We ran vdW-DF2 on InMe3 adsorbed on bare tetragonal W2N(001), of the β-Mo2N type (coverage 0.68 per nm², reacted: split into InCH3 (on W) and 2 × CH3 (on W), 2 In-C bonds opened) (remark: the surface is metastable, as it has a lower form) and found that its shortest bond from adsorbate C to surface W is 2.21 Å.